formula & symmetry & case & theory & remark & result \\
\hline
monoclinic HfO$_2$ & P2$_1$/c & N$_\text{O}$ defect, 3-fold Hf-coordinated O site, mean distance 2.08 Å, total magnetic moment 1 μB for q = +4 and 0 μB for q = +3, metastable configuration for q = +3 & DD-r2SCAN & it has rearranged away from the named sites; one charge is never the lowest (negative U) & charge-state transition level (+4/+3) referenced to the VBM 2.12 eV; charge-state transition level (+4/+3) under the CBM 4.46 eV \\
ZnInGaO$_4$ & R3m & Mn$_\text{i}$ defect & HSE06 & a lower state may be missing; less sure for a partly filled d or f shell; the host's gap may be too narrow; the guest may have taken a host atom's site; this method missed its lab check & charge-state transition level (+3/+2) referenced to the VBM 1.57 eV; charge-state transition level (+3/+2) under the CBM 1.46 eV \\
zinc-blende ZnSe & F-43m & Br$_\text{Se}$ defect & DD-RSH-CAM + a hydrogenic model with r2SCAN's band mass & this method missed its lab check & charge-state transition level (+1/0) referenced to the VBM 3.06 eV; charge-state transition level (+1/0) under the CBM 0.02 eV \\
cubic diamond (C) & - & Ga$_\text{C}$ defect, spin-polarized, total moment 2 μB at charge state +1 and 1 μB at charge state 0 & HISS & this method missed its lab check & charge-state transition level (+1/0) referenced to the VBM 0.20 eV; charge-state transition level (+1/0) under the CBM 5.82 eV \\
Ti atom at an interstitial site inside a suspended 2H-WSe$_2$ monolayer & - & - & HSE06 & the same atoms are lower as another defect; such values missed their lab check & charge-state transition level (+1/0) referenced to the VBM 0.14 eV; charge-state transition level (+1/0) under the CBM 1.93 eV; (+1/0) charge transition level relative to the vacuum level -5.33 eV; charge-state transition level (0/-1) referenced to the VBM 1.84 eV; charge-state transition level (0/-1) under the CBM 0.24 eV; (0/-1) charge transition level relative to the vacuum level -3.63 eV \\
intralayer interstitial Sn in free-standing monolayer SnS$_2$ (1T phase) & - & - & HSE06 & the same atoms are lower as another defect; such values missed their lab check & charge-state transition level (0/-1) referenced to the VBM 2.67 eV; charge-state transition level (0/-1) under the CBM -0.15 eV; (0/-1) charge transition level relative to the vacuum level -4.77 eV; charge-state transition level (-1/-2) referenced to the VBM 3.01 eV; charge-state transition level (-1/-2) under the CBM -0.48 eV; (-1/-2) charge transition level relative to the vacuum level -4.44 eV \\
Sn on In's site beside a vacancy of Se in free-standing monolayer InSe & - & - & r2SCAN+rVV10 & such values missed their lab check & charge-state transition level (0/-1) referenced to the VBM 1.53 eV; charge-state transition level (0/-1) under the CBM 0.54 eV; (0/-1) charge transition level relative to the vacuum level -4.74 eV \\
β-Si$_3$N$_4$ & - & Si$_\text{N}$ defect, on N bonded to 3 Si at 1.73 Å on average, magnetization 1 μB per cell at charge +2 and 0 μB per cell at charge +1 & HISS & this method missed its lab check & charge-state transition level (+2/+1) referenced to the VBM 0.59 eV; charge-state transition level (+2/+1) under the CBM 6.04 eV \\